DFT results

At the RPBE//r2SCAN+rVV10 level, the reaction C3H7O* → C3H6 + O* + H* at a full inhibitor layer of isopropanol (bound by iPrOH → C3H7O* + ½ H2; 3.8 per nm²) on bare Ru(0001) slab (1.57 nm² periodic slab model) (remark: r2SCAN+rVV10 missed its lab check on layers' densities and losses; the saddle may be that of another motion) shows an activation barrier of 1.05 eV. At the RPBE//r2SCAN+rVV10 level, the ligand transfer F* + BBr3 → Br* + BFBr2, which hands Br to a top Al atom (originally bonded to 3 O and 3 F) on fluorinated α-Al2O3(0001), θ(F) = 15.3 nm⁻² (in-plane supercell area: 1.37 nm2) (remark: r2SCAN+rVV10 missed its lab check on barriers; a surface atom is also pulled from its site) shows an activation barrier (from the adsorbed state) of 2.80 eV, a transition-state energy (relative to the separated reactants) of 2.99 eV, a reverse barrier (from the adsorbed products) of 1.33 eV and an overall barrier (largest rise from any state to a later one, desorption included) of 2.99 eV. At the rev-vdW-DF2//r2SCAN+rVV10 level, the reaction H2O(g) → OH* + H* (dissociative adsorption) at the two atoms of one dimer (bare Ge and bare Ge) on clean Si(001)-2×1 (2.36 nm² cell) (remark: r2SCAN+rVV10 missed its lab check on barriers; the adsorbed state is at another site) shows an activation barrier (from the adsorbed state) of 1.07 eV. At the RPBE//r2SCAN+rVV10 level, the etch step (*O)SiF3 + FNO(g) → *ONO + SiF4(g) (FNO breaking the last Si-O back bond; once the site has reacted with 2 HF) on (101) surface of α-cristobalite SiO2 with 4.9 fluorine atoms per square nanometer (lateral cell size: 1.63 nm²) (remark: r2SCAN+rVV10 missed its lab check on barriers; a lower path may exist) shows an activation barrier (from the adsorbed state) of 1.12 eV, a transition-state energy (relative to the separated reactants) of 1.07 eV and a reverse barrier (from the adsorbed products) of 1.04 eV. According to optB88-vdW//r2SCAN+rVV10, the reaction N-H* + AlH3(NMe3) → N-AlH2(NMe3)* + H2 (AlH3(NMe3) = trihydrido(trimethylamine)aluminium) on a-Si3N4 surface bearing 4.3 NH2 groups and 4.3 NH groups per nm² (1.16 nm² periodic slab model) (remark: r2SCAN+rVV10 missed its lab check on barriers; its edge-sharing tetrahedra may be unusually reactive; one patch of a glass that a learned potential made; the slab has a lower form) has an activation barrier (from the adsorbed state) of 1.35 eV and a transition-state energy (relative to the separated reactants) of 0.20 eV. According to r2SCAN+rVV10, the reaction In(CH3)3(g) + H* → In(CH3)2* + CH4(g) (exchange with a surface group; the molecule's C atom bonds to the surface group's H atom, and the rest of the molecule stays on the surface) at a surface N adatom on H-passivated AlN(0001) (2×2) surface with N adatoms (1.00 nm² simulation cell) (remark: not checked against measurements; a higher saddle may lie on the way) has an activation barrier (from the adsorbed state) of 1.42 eV, a transition-state energy (relative to the separated reactants) of 0.35 eV and a reverse barrier (from the adsorbed products) of 1.46 eV. At the ωB97M-V//r2SCAN+rVV10 with a CCSD(T) cluster correction level, the reaction Si3H8(g) + H* → SiH3* + Si2H6(g) (exchange with a surface group; the molecule's Si atom gives one of its own H atoms to the leaving group, and takes the surface's) at a surface Si atom that is rebonded to a step on H-terminated Si(001)-(2×1) stepped surface whose SB step edges are rebonded (4.73 nm² simulation cell) (remark: not checked against measurements; a lower path may exist) shows an activation barrier (from the adsorbed state) of 2.05 eV, a transition-state energy (relative to the separated reactants) of 1.45 eV, a reverse barrier (from the adsorbed products) of 2.15 eV and an overall barrier (largest rise from any state to a later one, desorption included) of 2.05 eV. According to rev-vdW-DF2//r2SCAN+rVV10, the reaction GeH3C4H9(g) → GeH2C4H9* + H* (dissociative adsorption) at two bonded surface atoms (bare Ge and bare Ge) on otherwise hydrogen-terminated Ge(110) surface (1.36 nm² simulation cell) (remark: r2SCAN+rVV10 missed its lab check on barriers) has an activation barrier (from the adsorbed state) of 0.78 eV, a transition-state energy (relative to the separated reactants) of 0.27 eV, a reverse barrier of 1.76 eV and an overall barrier (largest rise from any state to a later one) of 0.78 eV. According to rev-vdW-DF2//r2SCAN+rVV10, the reaction O-H* + Ru(PhEt)(Et-chd) → O-Ru(Et-chd)(PhEt·H)* (Ru(PhEt)(Et-chd) = (1-ethyl-1,4-cyclohexadiene)(ethylbenzene)ruthenium) on amorphous HfO2 with 6.7 OH per 100 Å² of surface (1.19 nm² periodic slab model) (remark: r2SCAN+rVV10 missed its lab check on barriers; a lower path may exist; crowded by its periodic images; one patch of a glass that a learned potential made) has an activation barrier (from the adsorbed state) of 1.98 eV and a transition-state energy (relative to the separated reactants) of 0.83 eV. At the ωB97M-V//r2SCAN+rVV10 level, the reaction SiCl2(g) + H* → SiHCl2* (insertion in a surface bond) at a surface C atom at a step's edge on H-covered 4H-SiC(0001) with bilayer steps (2.62 nm² cell) (remark: not checked against measurements) shows an activation barrier (from the adsorbed state) of 2.58 eV, a transition-state energy (relative to the separated reactants) of 2.11 eV, a reverse barrier of 3.36 eV and an overall barrier (largest rise from any state to a later one) of 2.58 eV. According to RPBE//r2SCAN+rVV10, the reaction O-H* + O-Ti(NMe2)3* → (O)2Ti(NMe2)2* + HNMe2 (later ligand exchange; following O-H* + Ti(NMe2)4 → O-Ti(NMe2)3* + HNMe2; the grafted Ti is bonded to one O of the surface) on OH-terminated anatase TiO2(001) with 4.7 terminal OH groups per nm² (1.28 nm² simulation cell) (remark: r2SCAN+rVV10 missed its lab check on barriers; may be largely strain) has an activation barrier (from an intermediate) of 0.12 eV, a reverse barrier (from the adsorbed products) of 0.03 eV and an overall barrier (largest rise from any state to a later one, desorption included) of 0.12 eV. At the HSE06-D3(BJ)//r2SCAN+rVV10 level, the reaction O-Mg(C5H5)* + H2O → O-Mg(OH)* + CpH (co-reactant's ligand exchange; following O-H* + MgCp2 → O-Mg(C5H5)* + CpH; the grafted Mg is bonded to one O and one OH of the surface) on amorphous InGaZnO4 with 6.9×10¹⁴ OH/cm² (1.16 nm² simulation cell) (remark: r2SCAN+rVV10 missed its lab check on barriers; one patch of a glass that a learned potential made) shows an activation barrier (from the adsorbed state) of 0.75 eV, a transition-state energy (relative to the separated reactants) of -0.16 eV, a reverse barrier (from the adsorbed products) of 0.27 eV and an overall barrier (largest rise from any state to a later one, desorption included) of 1.30 eV. At the r2SCAN on r2SCAN+rVV10 geometries level, the reaction Si-O + HCl → Si-Cl + H-O of one molecule with one Si-O bond in amorphous SiO2 with one OH group per six Si atoms (Si36O75H6 model) (scission of a representative 1.64 Å bond, with 4 O around the attacked silicon and 2 Si subtending 132° at the leaving oxygen) (remark: barely checked against measurements; the glass is a bond-switching model; probably about 0.2 eV too low, to judge by coupled cluster on molecules; the highest of 2 saddles) shows an activation barrier (from the molecule's lowest state beside the bond) of 1.96 eV. At the r2SCAN+rVV10 level, the ligand transfer F* + Al(CH3)3 → CH3* + AlF(CH3)2, which hands CH3 to a top Hf atom (originally bonded to 6 F) on (100) HfF4 surface (in-plane supercell area: 1.52 nm2) (remark: this method missed its lab check on barriers; a higher saddle may lie on the way) shows an activation barrier (from the adsorbed state) of 0.18 eV, a transition-state energy (relative to the separated reactants) of -1.33 eV, a reverse barrier (from the adsorbed products) of 0.45 eV and an overall barrier (largest rise from any state to a later one, desorption included) of 1.96 eV. At the r2SCAN+rVV10 level, the reaction OH* + MeSO3H → O3SMe* + H2O (surface group's replacement) on bixbyite-structure In2O3(111) surface hydroxylated with 3.4 bridge-bonded OH per nm² (1.78 nm² simulation cell) (remark: not checked against measurements; a barrierless path may exist; a higher saddle may lie on the way; a lower path may exist; the product isn't quite the equation's; the saddle covers only a later part of the step) shows an activation barrier (from the start of the path) of 0.13 eV, a transition-state energy (relative to the separated reactants) of -2.23 eV, a reverse barrier (from the adsorbed products) of 0.35 eV and an overall barrier (largest rise from any state to a later one, desorption included) of 1.05 eV. At the rev-vdW-DF2//r2SCAN+rVV10 level, the reaction CH3* + H* → CH4(g) (recombinative desorption) at two bonded surface atoms (Ga-CH3 and N-H) on otherwise clean In0.25Ga0.75N(10-10) surface (1.39 nm² simulation cell) (remark: r2SCAN+rVV10 missed its lab check on barriers; one random arrangement of the alloy) shows an activation barrier of 2.30 eV and a reverse barrier (from the adsorbed products) of 1.05 eV. At the rev-vdW-DF2 on r2SCAN+rVV10 geometries level, the reaction Hf-N + NH3 → Hf-NH2 + H-N of one molecule with one Hf-N bond in amorphous Hf2Si2O5N2 (at the bond with the lowest transition state found) (remark: barely checked against measurements; a learned potential made the glass; probably about 0.2 eV too low, to judge by coupled cluster on molecules; the search is unsure in glasses with a metal; the attacked bond doesn't fully break; a higher saddle may lie on the way; includes the molecule's move from another atom, where it may react more easily) shows an activation barrier (from the molecule's lowest state beside the bond) of 1.15 eV. According to RPBE//r2SCAN+rVV10, the reaction benzotriazole → C6H4N3* + H* (by C-H scission) on bare W(110) slab (1.13 nm² periodic slab model) (remark: r2SCAN+rVV10 missed its lab check on barriers) has an activation barrier (from the adsorbed state) of 0.71 eV and a transition-state energy (relative to the separated reactants) of -0.72 eV. According to rev-vdW-DF2//r2SCAN+rVV10, the reaction SiMe2(nOct)(NMe2) → C12H28NSi* + H* (by C-H scission; SiMe2(nOct)(NMe2) = (dimethylamino)dimethyl(octyl)silane) on bare Mo(110) slab (1.54 nm² periodic slab model) (remark: r2SCAN+rVV10 missed its lab check on barriers; crowded by its periodic images) has an activation barrier (from the adsorbed state) of 0.47 eV and a transition-state energy (relative to the separated reactants) of -1.35 eV. At the rev-vdW-DF2//r2SCAN+rVV10 level, the reaction Hf(NMe2)4 → C8H23HfN4* + H* (by C-H scission, on the surface's metal atoms; Hf(NMe2)4 = tetrakis(dimethylamido)hafnium) at a full inhibitor layer of 3-hexyne (bound by hexyne → C6H9* + ½ H2; 2.8 per nm²) on pristine (100) surface of TiN (1.78 nm² periodic slab model) (remark: not checked against measurements; from a constrained structure, not a true saddle; its electronic state is in doubt) shows an activation barrier (from the adsorbed state) of 1.63 eV. According to r2SCAN+rVV10, the reaction P-O + H2O → P-OH + H-O of one molecule with one P-O bond in Si32P4O74 model of phosphosilicate glass with one phosphorus atom per eight silicon atoms (single representative site, bond length 1.54 Å, bond angle 157° at the leaving O, nearest neighbors 4 O for the attacked P and 1 P and 1 Si for the leaving O) (remark: barely checked against measurements; the glass is a bond-switching model; other bonds change too; probably about 0.2 eV too low, to judge by coupled cluster on molecules; the highest of 2 saddles; the H passes by way of another atom; includes the molecule's move from another atom, where it may react more easily; a higher saddle may lie on the way) has an activation barrier (from the molecule's lowest state beside the bond) of 1.06 eV.